Calculated properties

Calculations on an extra B atom in amorphous Ti35Al15N50 (relaxed from the largest voids, mean over sites) with r2SCAN (remark: this method missed its lab check; a learned potential made the glass; the glass settled further at some sites; single hops understate the barrier to diffusion) yield a smallest single-jump activation barrier of 1.13 eV and a solution energy at the transition state of the lowest-barrier hop (bulk B reference) of 1.81 eV.

Calculations on an O atom (bonded to 2 Ga and 1 Zn; 2.75 Å from the defect) at interstitial H (charge -1; as H on metal; nearest metals In at 1.7 Å, Ga at 2.6 Å, In at 2.7 Å, Ga at 2.8 Å and Zn at 2.8 Å) in amorphous 1:4:1 indium-gallium-zinc oxide with HSE06 on r²SCAN geometries (remark: such values missed their lab check; a learned potential made the glass; usually not the lowest form at this charge) yield a ¹⁷O NMR quadrupolar coupling parameter C_Q of 5.64 MHz.

Calculations on the etch reaction 1/2 Ga2O3(s) + 3 HCl(g) + 2 PEt3(g) → GaCl3(PEt3)2(g) + 1.5 H2O(g) of bulk crystalline Ga2O3 (C2/m) with ωB97M-V//r²SCAN+rVV10 (remark: only r2SCAN+rVV10 has a lab check's verdict) yield an overall reaction energy per atom removed of -2.24 eV.

Calculations on gaseous SrCl (name: strontium monochloride) with binary-encounter-Bethe (BEB) theory on G0W0 levels//ωB97X-D3(BJ) (remark: not checked against measurements) yield an electron energy at the peak of the ionisation cross section of 44 eV.

With RPBE ΔSCF on r²SCAN+rVV10 geometries, we obtain for an O atom (bonded to C and Si, and to Ti of the surface; one of 2 alike) of intact adsorbed Si(OEt)4 on bare C54-TiSi2(001) (coverage 0.64 per nm²) (remark: its lab check passed, but had no case like this; the thin slab distorts; the surface is metastable, as it has a lower form) a binding energy of the O 1s photoemission line (zero at the Fermi level, calibrated using one measured line) of 531.68 eV.

With RPBE//r²SCAN+rVV10, we obtain for the reaction CH3* + H* → CH4(g) (recombinative desorption) at facing atoms of two dimer rows (Si-CH3 and Ge-H) on otherwise clean Si(001) 2×1 (2.36 nm² cell) (remark: r2SCAN+rVV10 missed its lab check on barriers; a bare dimer is flat rather than buckled in some state; a spin crossing wasn't calculated; a structure isn't fully relaxed) a reverse barrier from the adsorbed products of 1.17 eV.

Calculations on an O atom (bonded to 1 H at 0.97 Å and 2 Si at 1.77 to 1.80 Å; bonded to the added H; 0.9 Å into the amorphous SiO2 from the interface at the Si face (0001) of 4H-SiC) at interstitial H (charge +1; 1.4 Å into the amorphous SiO2 from the interface at the Si face (0001) of 4H-SiC) in a stack of nitrided SiO2 film on the polar 4H-SiC surfaces with PBEsol ΔSCF on HSE06 geometries (remark: atoms' shifts narrowly missed their lab check; one small model of the interface) yield a ΔEB(O 1s) relative to the same atom in the defect-free system of 3.46 eV, a contribution of initial-state effects to the oxygen 1s XPS shift compared with the same atom without the defect of 3.21 eV and a final-state relaxation contribution to the O 1s BE shift vs. the same atom with no defect of 0.25 eV.

With HSE06 on r²SCAN geometries, we obtain for a Ga atom (bonded to 4 O; 3.33 Å from the defect) at an O vacancy holding two H (charge +2; as one H on metal and a hydroxyl; the missing O was bonded to 2 Ga and 1 Zn; nearest metals Ga at 1.8 Å, Ga at 1.9 Å, Zn at 3.2 Å, Ga at 3.4 Å and Ga at 3.5 Å) in a-Ga-Zn-O (cation ratio Ga:Zn = 2:1) (remark: such values missed their lab check; a learned potential made the glass; the sign means little, as η is near 1) a ⁷¹Ga C_Q of 12.3 MHz.

Calculations on the band of the C-H stretch of CH bonded to two C and two Mo (the higher in wavenumber of 2 such; one mode per cell) at the reacting site after the step C5H5* → C5H4* + H* (earlier: Cp is adsorbed alone) on bare Mo(110) (1.1 nm² cell) with PBEsol (remark: the product may have lower forms) yield a mean bond distance of the stretching bonds of 1.124 Å.

With r2SCAN, we obtain for an O atom (bonded to 1 In and 3 Zn; 2.97 Å from the defect) at an O vacancy holding one H (charge +1; as H on metal; the missing O was bonded to 2 In and 2 Zn; nearest metals Zn at 2.0 Å, Zn at 2.0 Å, In at 2.2 Å, In at 2.9 Å and Zn at 3.2 Å) in amorphous In-Zn oxide (In:Zn = 1:5) (remark: not checked against measurements; a learned potential made the glass; without the cell's charged background, about 0.2 eV higher per unit of positive charge; with the core hole its sign may differ) an O 1s binding energy shift in the initial-state approximation, relative to the O mean in the pristine film of 0.60 eV and an initial-state O 1s core-level shift (CLS) from the same atom's binding energy in the pristine structure of 0.03 eV.

Calculations on Sb on Hf's site in HfZrO4 (Pc) (polar orthorhombic phase, Hf and Zr in alternate (001) planes, charge 0, spin 1/2, about C1 symmetry, nucleus: Sb with 6 O at 2.02 to 2.33 Å, part of the defect and with the most spin) with DD-PBE0 on HSE06 geometries (remark: this charge is never the stable one) yield a ¹²¹Sb nuclear quadrupole coupling constant of -82.8 MHz and a spin-up minus spin-down electron count in the atom's Voronoi cell of 0.331 electrons.

With a mean-field microkinetic model on rev-vdW-DF2 (worse than guessing on published processes), we obtain for thermal ALD of Ni on Ni(111) with an Ni(iPr-dad)2 half-cycle followed by a NH3 half-cycle (doses: 10 Pa for 2 s then 100 Pa for 10 s, with 5 s purges, iPr-dad: 1,4-diisopropyl-1,4-diazabutadiene) (remark: this model missed its lab check; the model has no sink for the precursor's carbon, so any that stays limits growth; saturation is unsure, as dense layers rebuild the surface; self-limited growth) a net Ni GPC at 400 °C of 1.2 atoms/nm².

With rev-vdW-DF2//r²SCAN+rVV10, we obtain for the reaction OH(surface) + 1/2 F2(g) → F(surface) + 1/2 O2(g) + 1/2 H2(g) on surface obtained from hydroxylated MgO(111) (13.1 bridging OH per nm²) by 13.1 OH-to-F substitutions per nm² (0.92 nm² cell) (remark: not checked against measurements) a mean reaction energy between zero coverage and this coverage of -0.94 eV.

With HSE06, we obtain for substitutional magnesium on the boron site next to substitutional magnesium on the boron site in cubic boron nitride (charge -1, spin 1/2, about C2v symmetry, nucleus: N with 4 B at 1.55 to 1.57 Å, 5.15 Å from the atom with the most spin, mean of 2 alike) a nitrogen-14 hyperfine interaction tensor eigenvalue closest to zero of 0.63 MHz, a ¹⁴N HFC principal value Aii (second largest in magnitude) of 0.66 MHz, an A(¹⁴N) principal value (largest in magnitude) of 3.00 MHz and a core-polarization correction to the ¹⁴N Fermi-contact hyperfine coupling of -0.72 MHz.

Calculations on a missing nitrogen atom next to substitutional beryllium on the aluminum site in AlN (aluminum nitride) (charge 0) with r2SCAN (remark: the vacancy's electrons may be shared out unevenly) yield a q_Bader(N) averaged over 2 atoms 3.3 Å from the defect center of -2.40 e, a q_Bader(Al) averaged over 2 atoms 3.5 Å from the defect center of 2.40 e, a q_Bader(Al) averaged over 2 atoms 3.7 Å from the defect center of 2.40 e and a q_Bader(N) averaged over 2 atoms 3.8 Å from the defect center of -2.40 e.

Calculations on randomly placed Al atoms on Pt sites in PtAl2 (Fm-3m) (5.8 per 100 lattice sites, or 17% of the Pt sites) with PBEsol yield a theoretical density of 6.99 g/cm^3 and a (V − V_perfect)/V_perfect at equal number of lattice sites (uncertainty ≥ 0.5 pp) of 1.9 %.